Simulation summary

Calculations on Zn at the Σ7(111) twist GB in fcc Cu (A = 1.16 nm² per solute) with DFT-r2SCAN (remark: this method missed its lab check) yield a segregation energy from a substitutional site in bulk Cu (negative if bound) (most stable site) of -0.06 eV.
Calculations on the reaction SnH* + F* + SiH4(g) → SnH2* + SiH3F(g) at a top Sn atom (originally bonded to 6 F) on SnF4 surface with (001) orientation (1.65 nm² surface cell) with rev-vdW-DF2//r2SCAN+rVV10 (remark: not checked against measurements; a state may be metastable) yield a reaction energy of the ligand's uptake of -0.74 eV.
Calculations on Li and Ti co-doped wurtzite GaN (8.33% and 16.7% of cation sites, respectively) (unstressed single-domain crystal, disorder represented by a single Ga36Ti8Li4N48 quasirandom cell) with r2SCAN+rVV10 yield a clamped-ion piezoelectric constant e33 of -0.95 C/m², an internal-strain part of the piezoelectric constant e33 of 2.02 C/m² and a clamped-ion elastic constant C33 of 417 GPa.
Calculations on the complex formed by a N dopant on an O site and a Ca dopant on an Y site in cubic Y2O3 (charge +2, spin 1, on the Y site with 6 O at a mean 2.28 Å, about C1 symmetry, nucleus: Ca with 5 O at 2.22 to 2.39 Å and 1 N at 2.45 Å, part of the defect, 2.45 Å from the atom with the most spin) with DD-PBE0 on HSE06 geometries (remark: the isotropic part lacks core polarization) yield an isotropic ⁴³Ca hyperfine coupling a of 2.13 MHz and an axial ⁴³Ca hyperfine coupling b (A∥ = a + 2b) of -0.79 MHz.
With rev-vdW-DF2, we obtain for the reaction Hf(CH3O)(MeCp)2(CH3)(NH2)* → Hf(CH3O)(MeCp)2(CH3)(NH)* + H* on Hf/N-terminated HfN(100) (remark: DFT didn't follow the whole path) a N-H distance in the transition state (breaking bond) of 1.45 Å, a magnitude of the transition state's imaginary frequency (rigid slab) of 1257 cm-1, a net Bader charge on the adsorbate in the transition state of -1.14 e and a zero-point correction to the forward barrier of -0.24 eV.
Calculations on gaseous Ru(OMe)3 (name: trimethoxoruthenium) with binary-encounter-Bethe (BEB) theory on G0W0 levels//ωB97X-D3(BJ) (remark: not checked against measurements) yield a total electron-impact ionization cross section at 10 eV of 0.503 Å², a total electron-impact ionization cross section at 12 eV of 1.50 Å², a total electron-impact ionization cross section at 15 eV of 3.57 Å², a total electron-impact ionization cross section at 20 eV of 8.00 Å², a total electron-impact ionization cross section at 30 eV of 14.4 Å² and a total electron-impact ionization cross section at 50 eV of 19.9 Å².
Calculations on an Al atom (in a molecule with no bond to the surface; bonded to 3 C) of intact adsorbed AlEt3 on Ru(0001) with one fcc-bound H atom per top-layer Ru atom (areal coverage of 0.99 per square nanometer) with r2SCAN ΔSCF on r2SCAN+rVV10 geometries (remark: its lab check passed, but had no case like this; its calibration, in a metal, may not carry over; a charge-transfer final state, so the main line may lie higher) yield a core-level Al 2p3/2 binding energy (from the Fermi level, calibrated to one measured line) of 72.17 eV.
With DFT-HSE06, we obtain for a near-interfacial O_i defect in the SiO2-on-4H-SiC(11-20) structure (z = 0.8 Å into a-SiO2 (z = 0 at interface 1), nearest bonded atoms 2 Si at q = 0 and 2 Si at q = -2) (remark: one site in one model; a metastable level; includes a wider rearrangement of the stack; its rebonding leaves an atom further out short of a bond; the defect moves or rebonds away from this site; not converged with the cell's size; its depth differs with its charge; this method missed its lab check; includes rebonding) a vertical level above valence band of 4H-SiC (charge -1 to -2) of 2.61 eV, a relaxation energy after the vertical transition (charge -1 to -2) of 0.59 eV and a mass-weighted displacement ΔQ between the charge states (-1/-2) of 20.7 amu^½ Å.